DFT results

Compound	Symmetry	System	Functional	Remark	Result
BeIn5O8	F-43m	-	PBEsol	-	D(E) averaged from about 0.4 eV below to about 0.4 eV above EF 0.115 states/eV per atom
Zr2Pt2Se5Te3	Pm	uniaxially strained by +0.8% along [100]	r2SCAN+rVV10	-	D(E) averaged from about 0.4 eV below to about 0.4 eV above EF 0.225 states/eV per atom; total energy per atom referenced to zero strain 0.391 meV atom⁻¹; uniaxial stress (tension positive) 0.639 GPa
Ru13Sn3	Pm-3m	-	r2SCAN	-	D(E) averaged from about 0.4 eV below to about 0.4 eV above EF 0.810 states/eV per atom; spin polarisation near the Fermi level 9.74 %; maximum site-projected spin moment 2.073 μB
Pd12AuPb3	P4/mmm	-	PBEsol	-	D(E) averaged from about 0.4 eV below to about 0.4 eV above EF 0.745 states/eV per atom
AgSbH6	I4/mmm	-	r2SCAN	-	D(E) averaged from about 0.4 eV below to about 0.4 eV above EF 0.120 states/eV per atom
CaV2O4	Cmcm	-	LDA	not the ground state; doubtful	D(E) averaged from about 0.4 eV below to about 0.4 eV above EF 0.501 states/eV per atom
Cu12Si5	R32	-	LAK	-	D(E) averaged from about 0.4 eV below to about 0.4 eV above EF 0.267 states/eV per atom
NbWB2	Amm2	-	MS0	-	D(E) averaged from about 0.4 eV below to about 0.4 eV above EF 0.344 states/eV per atom
MgMnRh2	R-3m	-	r2SCAN	-	D(E) averaged from about 0.4 eV below to about 0.4 eV above EF 0.546 states/eV per atom; maximum site-projected spin moment 3.928 μB
HfMn3Ga8	P3m1	P = 1.5 GPa	BLYP	-	D(E) averaged from about 0.4 eV below to about 0.4 eV above EF 0.489 states/eV per atom; spin polarisation near the Fermi level -7.20 %; maximum site-projected spin moment 3.540 μB
TaNbCo4	P63mc	-	PBEsol	-	D(E) averaged from about 0.4 eV below to about 0.4 eV above EF 1.437 states/eV per atom; spin polarisation near the Fermi level -4.57 %; maximum site-projected spin moment 0.312 μB
Ni8Al2P	Immm	uniaxially strained by +2.4% along [100]	TM	-	D(E) averaged from about 0.4 eV below to about 0.4 eV above EF 0.762 states/eV per atom
MoWPt4Si6	Pm	biaxially strained by -1% in the (001) plane	rSCAN	-	D(E) averaged from about 0.4 eV below to about 0.4 eV above EF 0.203 states/eV per atom
TiNbSi4	C2/m	biaxially strained by +1.5% in the (001) plane	MS2	-	D(E) averaged from about 0.4 eV below to about 0.4 eV above EF 0.409 states/eV per atom
CaCdCu4O6	Pmm2	at the lattice parameters of SrCaCu4O6	GAM	-	D(E) averaged from about 0.4 eV below to about 0.4 eV above EF 0.333 states/eV per atom
C18H8N4Te2	C2/m	-	r2SCAN+D3(BJ)	-	D(E) averaged from about 0.4 eV below to about 0.4 eV above EF 0.129 states/eV per atom
La2Fe2SiGe3	Cm	-	r2SCAN	-	D(E) averaged from about 0.4 eV below to about 0.4 eV above EF 0.541 states/eV per atom; energy difference ΔE with respect to the Pm ordered configuration 32.34 meV atom⁻¹
TaRh	Pmma	-	HSE06	-	D(E) averaged from about 0.4 eV below to about 0.4 eV above EF 0.641 states/eV per atom
LaCuSb2O7Cl	P4/mmm	-	PBEsol	doubtful: the average over energy may be far from the value at the Fermi level itself, and can even change the other way	D(E) averaged from about 0.4 eV below to about 0.4 eV above EF 0.514 states/eV per atom
LaMnSiN	P4/nmm	ferromagnetic	r2SCAN	-	D(E) averaged from about 0.4 eV below to about 0.4 eV above EF 0.548 states/eV per atom; spin polarisation near the Fermi level -32.34 %; maximum site-projected spin moment 2.463 μB
Ta8Ru3Zn	P4/mmm	-	LDA	-	D(E) averaged from about 0.4 eV below to about 0.4 eV above EF 0.763 states/eV per atom
HfZr3Ti3Sn	P3m1	-	SOGGA	-	D(E) averaged from about 0.4 eV below to about 0.4 eV above EF 1.104 states/eV per atom
MnRu4Pb3	I4/mmm	biaxially strained by +0.8% in the (001) plane	HSE06	-	D(E) averaged from about 0.4 eV below to about 0.4 eV above EF 0.374 states/eV per atom; maximum site-projected spin moment 4.381 μB
AuGeSb	P213	at the lattice parameters of AuSnSb	HSE06	-	D(E) averaged from about 0.4 eV below to about 0.4 eV above EF 0.338 states/eV per atom